At the hybrid DFT (HSE06) level, C₁₅H₁₅N₅O₄ in #2 shows a calculated band gap of 2.08 eV.